With MACE-MPA-0 (machine-learned potential), we obtain for Au substituting for Ni in HfCoNi4 [F-43m] (1 in 16) a ΔE_sub of 0.7 eV.
Calculations on a silicon-on-arsenic substitution (Si_As) (site 1 of 2) in tetragonal Ca8As5Se [I-4, #82] (substituted fraction x = 1/10) with r2SCAN+SOC (remark: doubtful: it includes the strain energy of another functional's geometry) yield a ΔE_sub of 2.7 eV.
With BEEF-vdW, we obtain for a germanium-on-gallium substitution (Ge_Ga) in rhombohedral Pt3GaO8 [R-3m, #166] (substituted fraction x = 1/4) (remark: doubtful: it includes the strain energy of another functional's geometry) a ΔE_sub of -0.7 eV.
With r2SCAN+D3(BJ)-ATM, we obtain for Mo substituting for Au in AuIn2 [Fm-3m] (1 in 8) (remark: doubtful) a ΔE_sub of 2.5 eV.
With rev-vdW-DF2, we obtain for a sulfur-on-tellurium substitution (S_Te) (site 1 of 3) in monoclinic HfTe3 [P2_1/m, #11] (substituted fraction x = 1/24) (remark: doubtful: it includes the strain energy of another functional's geometry) a ΔE_sub of -0.8 eV.
With DFT-HSE06, we obtain for an indium-on-germanium substitution (In_Ge) in chalcopyrite MgGeAs2 (substituted fraction x = 1/8) (remark: doubtful: it includes the strain energy of another functional's geometry) a ΔE_sub of 0.7 eV.
With rVV10, we obtain for an antimony-on-tungsten substitution (Sb_W) in orthorhombic NbW2MoS8 [Imm2, #44] (substituted fraction x = 1/4) a ΔE_sub of 4.7 eV.
With DFT-PBEsol, we obtain for P substituting for B in NbPtB [Cmcm] (1 in 10) a ΔE_sub of 0.7 eV.
Calculations on a vanadium-on-tin substitution (next to 4 S and 2 Se) in triclinic Nb2Sn3S6Se4 [P1, #1] (substituted fraction x = 1/6) with SevenNet-l3i5+D3(BJ) (machine-learned potential) yield a ΔE_sub of -1.1 eV.
Calculations on Zn substituting for Ga (site 1 of 6) in Ga2TeS [Cm] (1 in 18) with r2SCAN+rVV10 yield a ΔE_sub of 0.6 eV.
Calculations on Mn substituting for Zn in Zn2AlTe4 [P-42m] (1 in 8) with DFT (LDA) yield a ΔE_sub of 0.7 eV.
Calculations on K substituting for La (15-fold site) in La3Cu [Pnma] (1 in 24) with DFT-r2SCAN yield a ΔE_sub of 1.4 eV.
Calculations on a selenium-on-arsenic substitution (Se_As) in luzonite Cu3AsS4 (substituted fraction x = 1/4) with DFT-HSE06 (remark: doubtful: it includes the strain energy of another functional's geometry) yield a ΔE_sub of 2.4 eV.
Calculations on a cadmium-on-magnesium substitution (Cd_Mg) (12-fold site) in monoclinic Mg2ScCu [C2/m, #12] (substituted fraction x = 1/16) with MACE-MPA-0 (machine-learned potential) yield a ΔE_sub of -0.5 eV.
With DFT-PBEsol, we obtain for a cadmium-on-zinc substitution (Cd_Zn) in triclinic ZnIn3AsTe4 [P1, #1] (substituted fraction x = 1/4) a ΔE_sub of 0.1 eV.
Calculations on a vanadium-on-tungsten substitution in tetragonal TaW2Mo5 [I4/mmm, #139] (substituted fraction x = 1/8) with r2SCAN+SOC (remark: doubtful: it includes the strain energy of another functional's geometry) yield a ΔE_sub of -0.3 eV.